{"compound": "CaH12O6Br2", "space_group": "P321", "system": "neutral Br interstitial, 42-atom cell", "method": "PBEsol", "max. displacement of host atoms [angstrom]": 2.800}